At the optB88-vdW//rev-vdW-DF2 level, the reaction Sc(MeCp)3(g) + SiH2Cl2(g) → ScSi(s) + 3 cyclo[C(CH2)CHCHCHCH](g) + 3/2 H2(g) + 2 HCl(g) (remark: this method missed its lab check, putting depositions too far uphill) shows a ΔEel for the reaction of 7.13 eV, a Gibbs reaction energy at 200 °C, all gases at 1 bar each of 3.61 eV, a Gibbs reaction energy at 300 °C, all gases at 1 bar each of 2.99 eV and a Gibbs reaction energy at 400 °C, all gases at 1 bar each of 2.37 eV.

At the HSE06 ΔSCF level, an O atom (bonded to 1 Si at 1.63 Å, 1 Hf at 2.07 Å and 1 Zr at 2.29 Å; 2.3 Å from the defect's centre; 0.3 Å into the amorphous SiO2 from the SiO2/Hf0.5Zr0.5O2 interface nearest the channel's lower face) at an O vacancy (charge 0; 0.1 Å into the amorphous SiO2 from the SiO2/Hf0.5Zr0.5O2 interface nearest the channel's lower face) in a stack of film of Hf₀.₅Zr₀.₅O₂ on SiO₂-covered Si(001) (remark: atoms' shifts narrowly missed their lab check; one small model of the interface) shows an O 1s core-level shift relative to the mean binding energy inside the defect-free amorphous SiO₂ on the channel's upper face of -0.31 eV.

According to r2SCAN meta-GGA, La-P co-doped m-Hf₀.₅Zr₀.₅O₂ (P21/c), 6.25 cat% La and 6.25 cat% P (stress-free, one quasi-random Hf14Zr14La2P2O64 cell) (remark: not checked against measurements; the polar phase is strongly distorted; a more distorted form of the stress-free polar phase is lower) has an energy relative to the polar orthorhombic Pca2_1 phase of -75.0 meV per formula unit.

At the optB88-vdW//rev-vdW-DF2 level, the reaction CH3CH2I* → CH2CH2I* + H* on Mo(110) precovered with 1.8 CH2CHCHCH2 per nm² (1.12 nm² cell) (remark: the same calculation in rev-vdW-DF2 missed its lab check on clean surfaces' barriers; the layer has a lower arrangement that the search missed; the saddle is mainly another motion than the bond's breaking; further bonds break past the saddle) shows an activation barrier relative to the adsorbed reactant of 0.13 eV.